C in Fd-3m, Ag on C's site, charge +2, spin 1/2, about C3v symmetry, nucleus: C with 4 C at 1.52 to 1.54 Å, 3.64 Å from the atom with the most spin, mean of 3 alike / PBEsol on HSE06 geometries / ¹³C Fermi contact term a 8.10 MHz / ¹³C anisotropic hyperfine parameter b (A∥ = a + 2b) 1.70 MHz / spin density integrated over the atom's Voronoi cell 0.011 electrons
4H-SiC in P63mc, No. 186, Ir on the Si site, 4H polytype, charge -2, spin 3/2, on the hexagonal site of Si, about C3v symmetry, nucleus: C with 3 Si at 1.82 to 1.83 Å and 1 Ir at 2.08 Å, 2.08 Å from the atom with the most spin / PBEsol on HSE06 geometries / ¹³C Fermi contact term a 4.08 MHz / ¹³C anisotropic hyperfine parameter b (A∥ = a + 2b) 2.93 MHz / spin density integrated over the atom's Voronoi cell 0.161 electrons